DFT results

Q: What does DFT-r2SCAN give for InGeBi (Cm)?
A: The cell volume per atom is 27 Å^3/atom.

Q: What does vdW-DF-cx give for Sr2Mg2SiGe (Ima2)?
A: The density of states within about 0.4 eV of the Fermi energy is 0.158 states/eV per atom.

Task: estimate the DFT-PBEsol result for orthorhombic AgCo₄WNb₂ (Pmmm) (+1.5% [100] uniaxial strain).
Answer: cell volume per atom 13 Å^3/atom

Task: estimate the rev-vdW-DF2 result for monoclinic ordered GaI₀.₅Br₀.₅ (C2/m).
Answer: computed bandgap energy 0.3 eV

Task: estimate the MS2 result for NiAs-type scandium monotelluride (P6₃/mmc).
Answer: cell volume per atom 25 Å^3/atom

Task: estimate the B3PW91 result for hexagonal ScYLa₂O₆ (P-6m2).
Answer: computed direct band gap 3.410 eV

Task: estimate the WC result for triclinic ordered NaAl₀.₅Ga₀.₅S₀.₅Se₁.₅ (P1).
Answer: hole effective mass mh* harmonically averaged over directions 0.581 m_0

Q: What does DFT-r2SCAN give for orthorhombic GaScRbF₇ (Amm2) (+1.2% [001] uniaxial strain)?
A: The cell volume per atom is 14 Å^3/atom.